Calculated properties

formula & space group & method & result \\
\hline
Zr$_3$InN & Cmcm, orthorhombic & r2SCAN meta-GGA & L* (CIELAB colour) 75; redness (a*) 1; b* coordinate in CIELAB colour space 3; chroma C* 3 \\
TbPtSi & Pnma & r2SCAN meta-GGA & G 67.2 GPa; Young's modulus 174 GPa; Poisson's coefficient ν 0.29; mass density 11.3 g/cm³; bulk modulus −V(∂P/∂V) 137 GPa; universal anisotropic index 0.27 \\
Y2InSn & P21/m & r2SCAN meta-GGA & second-order elastic constant C$_{11}$ 134 GPa; second-order elastic constant C$_{12}$ 31.5 GPa; second-order elastic constant C$_{13}$ 38.9 GPa; second-order elastic constant C$_{22}$ 120 GPa; second-order elastic constant C$_{23}$ 48.7 GPa; second-order elastic constant C$_{33}$ 105 GPa \\
Hf5Al11 & P4mm & r2SCAN meta-GGA & hafnium 5d density of states at the Fermi energy per eV per hafnium atom 0.59; aluminum 3p density of states at the Fermi energy per eV per aluminum atom 0.13 \\
Cs$_2$SiB$_4$S$_9$ & C2, monoclinic & r2SCAN+rVV10 & m$_e$* (6° from c*) 1.3 m_e; electron effective mass along the b axis 1.5 m_e; electron effective mass m$_e$* at 6° from a 3.7 m_e \\
C14H18O10S2 & P-1 & r2SCAN+rVV10 & second-order elastic constant C$_{44}$ 13.0 GPa; second-order elastic constant C$_{55}$ 7.7 GPa; second-order elastic constant C$_{66}$ 10.8 GPa; second-order elastic constant C$_{14}$ -2.3 GPa; second-order elastic constant C$_{15}$ 1.3 GPa; second-order elastic constant C$_{16}$ 3.1 GPa \\
Na2LiUCl6 & R3 & HSE06 hybrid DFT & calculated smallest valence-to-conduction band separation at the same k-point 3.41 eV \\
lithium formate monohydrate (CH$_3$LiO$_3$) & - & r2SCAN + spin-orbit coupling & valence-band spin splitting 9 meV; valence-band spin-splitting constant 0.10 eV Å; conduction-electron spin splitting 0.00 meV \\